Computed values

* Pt3Zn3AlPb in Amm2, orthorhombic: LAK electronic DOS in a window of about ±0.2 eV centered on the Fermi energy 0.258 states/eV per atom
* MnNiAgIn in P4mm, tetragonal: LAK (remark: not the ground state) electronic DOS in a window of about ±0.2 eV centered on the Fermi energy 0.462 states/eV per atom, mean Fermi velocity ⟨vF⟩ 5.392 10⁵ m/s, spin polarisation in the vicinity of the Fermi level -17.79 %, maximum local spin moment 4.081 μ_B